Computed values

formula, space group, system, functional, remark, result
B3P2As(11-20) surface, "P3m1, No. 156", 6.5 Å thick film, WC, -, computed minimum direct band gap 0.699 eV
CaRh2GaGe, I4mm, "Zn substituting for Ga, 1 in 5", N12, -, density of states within about 0.4 eV of the Fermi energy 0.425 states/eV per atom
SnLa6O12, "R-3, No. 148", "neutral vacancy on the lanthanum sublattice (V_La), 38-atom host supercell, chemical potentials taken from the elemental phases", SevenNet-0 (machine-learned potential), -, ΔE_f 13.30 eV
SnY3Te2, "Immm, No. 71", "iodine-for-tellurium substitution (I_Te), I doping level: 10%", r2SCAN, -, density of states within about 0.4 eV of the Fermi energy 0.368 states/eV per atom
ScMg2SbO6, "R3, No. 146", "neutral vacancy on the scandium sublattice (V_Sc), 40-atom host supercell, chemical potentials taken from the elemental phases", r2SCAN, -, ΔE_f 14.37 eV
CoNbP(100) surface, "Pnma, No. 62", 9.1 Å thick film, HSE06, -, computed band gap 0.00 eV
Cd2SSe, I-42d, "neutral Se-on-S antisite, 40-atom cell, from the pure elements", HSE06, -, ΔE_f 0.05 eV
Zn4Cu7Ni, "P-1, No. 2", -, HSE12s, -, density of states within about 0.4 eV of the Fermi energy 0.234 states/eV per atom
Sc6P3As2Sb, C2/m, "neutral Sc vacancy (next to 2 As, 3 P and 1 Sb), 36-atom cell", LDA, -, density of states within about 0.4 eV of the Fermi energy 0.289 states/eV per atom
cubic FeBaO3, "Pm-3m, No. 221", "potassium-for-barium substitution (K_Ba), 1 in every 8 substituted", r2SCAN, -, unit-cell parameter a 3.919 Å; average distance from the impurity site to the 12 nearest atoms 2.779 Å; relative variation of the volume per atom -1.572 %
Mo2W2Ta, "R-3m, No. 166", -, HSE06, -, computed band gap 0.00 eV
Cu3Pd, "P63/mmc, No. 194", "neutral interstitial hydrogen (H_i), 24-atom supercell, Pd-rich conditions", HSE06, doubtful: it includes the strain energy of another functional's geometry, ΔE_f 0.20 eV
RuMo2NbN4, "P3m1, No. 156", "neutral antisite ruthenium on the molybdenum sublattice (Ru_Mo) (site 2 of 2), 32-atom host supercell, chemical potentials taken from the elemental phases", SevenNet-l3i5 (machine-learned potential), -, ΔE_f 1.02 eV
ordered LiBa0.5Ca0.5P, "P-3m1, No. 164", "neutral vacancy on the calcium sublattice (V_Ca), 54-atom host supercell, chemical potentials taken from the elemental phases", MACE-MPA-0 (machine-learned potential), -, ΔE_f 1.49 eV
AlGaGe(110) surface, "F-43m, No. 216", 11.0 Å thick film, LDA, doubtful: it includes the strain energy of another functional's geometry, γ_surf 0.83 J m⁻²
MgNaRbO2, "C2/c, No. 15", -, HSE06, -, mean atomic volume 15.9 A^3/atom
CuNiSr2, "R3m, No. 160", -, PBEsol, -, density of states within about 0.2 eV of the Fermi energy 0.753 states/eV per atom; Fermi-surface average of v_F 3.720 10⁵ m/s; shear modulus (VRH average) 11.55 GPa; aggregate Young's modulus Y (VRH) 30.26 GPa; elastic constant C11 65.15 GPa; elastic constant C12 25.45 GPa
Al3CuNb2, "P63/mmc, No. 194", -, PET-OMat-S (machine-learned potential), -, incompressibility 142 GPa
In2GaAs2Sb, P-3m1, "Ge substituting for Ga, 1 in 4", MS-B86bl, doubtful: it includes the strain energy of another functional's geometry, substitution energy 0.24 eV
Zn9Ru2La3, "C2/m, No. 12", "neutral interstitial lanthanum (La_i), calculated in a cell of 28 atoms", HISS, -, density of states within about 0.4 eV of the Fermi energy 0.510 states/eV per atom
wurtzite-derived MoZn3N4, -, "carbon-for-nitrogen substitution (C_N) (site 2 of 3), 1 in every 16 substituted", SCAN0, -, computed energy gap between occupied and unoccupied states 1.996 eV; net spin magnetic moment per cell 1 μB; maximum local spin moment 0.307 μB
ordered W0.5Mo0.5S0.25Te1.75, "P1, No. 1", "antimony-for-tellurium substitution (Sb_Te) (site 6 of 7), 1 in every 14 substituted", MGGAC, "doubtful: the moment doesn't fit the electron count, so bands are partly filled on this k-mesh", net spin magnetic moment per cell 0.725 μB; maximum local spin moment 0.150 μB
ordered Si0.5Ge0.25Sn0.25, "R3m, No. 160", "neutral vacancy on the silicon sublattice (V_Si) (next to 4 Ge), calculated in a cell of 32 atoms", LDA, -, computed energy gap between occupied and unoccupied states 0.000 eV
Al2Ti6O(0001) surface, "P-3m1, No. 164", 4.6 Å thick film, vdW-DF-C09, doubtful: it includes the strain energy of another functional's geometry, γ_surf 2.61 J m⁻²